DFT results

formula & theory & ΔE$_g$(ZPR) with r²SCAN phonons [meV] & band gap renormalization at room temperature relative to the static lattice (r2SCAN phonons) [meV] & rate of band-gap change with temperature around 300 K, using r2SCAN lattice dynamics [meV/K] \\
\hline
PKU-5 (Al4B6O15) & r2SCAN's harmonic phonons, and in part a learned potential's expansion of a structure that it relaxed and DFT didn't & -1003 & -1097 & -0.686 \\